DFT results

ordered W0.5Mo0.5Te2, 2D slab, uniaxial Δa/a0 = -2%, with a the shortest lattice vector by r2SCAN meta-GGA => work function 4.52 eV